the reaction Ru(tmm)(CO)3* → Ru(CO)3* + tmm* on Ru(10-15) precovered with 8.9 O per nm², 1.69 nm² cell, tmm: trimethylenemethane; optB88-vdW//rev-vdW-DF2 (remark: the same calculation in rev-vdW-DF2 missed its lab check on clean surfaces' barriers; the layer has a lower arrangement that the search missed; the layer rearranges into a higher form than its reference, and a lower one may exist; the search may have missed a lower arrangement of the layer); energy of the transition state relative to the gas-phase reactant -1.67 eV
HCOOH* → COOH* + H* on Rh(211) already carrying 2.8 × 10¹⁴ CH₂CHCH₂/cm², in-plane cell area 1.07 nm²; r²SCAN+rVV10//rev-vdW-DF2 (remark: the same calculation in rev-vdW-DF2 missed its lab check on clean surfaces' barriers; the layer rearranges into a higher form than its reference, and a lower one may exist; any barrier to entering the layer is left out; the slab's lower magnetic state isn't used); energy of the transition state relative to the gas-phase reactant -0.57 eV
the reaction MoOCl4* → MoCl4* + O* on Mo(110) precovered with 5.3 H per nm², 1.12 nm² cell; r²SCAN+rVV10//rev-vdW-DF2 (remark: the same calculation in rev-vdW-DF2 missed its lab check on clean surfaces' barriers; the saddle has no imaginary mode on a rigid slab; any barrier to entering the layer is left out); energy of the transition state relative to the gas-phase reactant -6.51 eV
reaction Ir(MeCp)(cod)* → Ir(cyclo[C(CH2)CHCHCHCH])(cod)* + H* on Ir(111) precovered with 5.0 O per nm², 1.61 nm² cell, cod: 1,5-cyclooctadiene; rev-vdW-DF2 (remark: this method missed its lab check on clean surfaces' barriers; any barrier to entering the layer is left out); energy of the transition state relative to the gas-phase reactant -0.79 eV
reaction Ti(N(CH3)2)3(Cp)* → Ti(CH3NCH2)(N(CH3)2)2(Cp)* + H* on Si-terminated C54-TiSi2(111) precovered with 17.6 Ti per nm², in-plane cell area 1.82 nm²; r²SCAN+rVV10//rev-vdW-DF2 (remark: the same calculation in rev-vdW-DF2 missed its lab check on clean surfaces' barriers; the program warned about an electronic state); energy of the transition state relative to the gas-phase reactant -3.32 eV
reaction Ru(acac)2(CO)2* → Ru(acac)2(CO)* + CO* on Al-terminated RuAl(100) precovered with 14.9 Al per nm², 1.61 nm² cell, acac: acetylacetonate; RPBE//rev-vdW-DF2 (remark: the layer is metastable); energy of the transition state relative to the gas-phase reactant 1.38 eV